DFT results

We ran DFT (PBE) on ordered Ba0.5Sr0.5 (P4/mmm) (remark: doubtful: it includes the strain energy of another functional's geometry) and found that its mixing energy relative to Sr and Ba in the Fm-3m structure is 3.240 meV atom⁻¹.